DFT-r2SCAN run on Ti2W2Mn (I4/mmm) finished: average spin moment ms per Mn site including the moments it induces = 1.79 μ_B
r2SCAN + spin-orbit coupling run on CdHgAt4 (P-4m2) finished: valence-band spin splitting = 11 meV, linear-in-k valence-band spin-splitting parameter = 0.74 eV Å, magnitude of the conduction-band spin splitting = 0.00 meV, conduction-band spin-splitting coefficient α = 0.12 eV Å
DFT-r2SCAN run on HfMn2Pd9 intermetallic (P4/mmm) finished: relative change in magnetic moment per unit volumetric strain, (dM/M)/(dV/V) = 0.13, incompressibility K = 168 GPa
DFT-r2SCAN run on Rb2Na(O2)4 (C2/m) finished: average atomic basin volume of rubidium from Bader analysis = 25.1 Å3, average atomic basin volume of sodium from Bader analysis = 8.4 Å3, average atomic basin volume of oxygen from Bader analysis = 16.0 Å3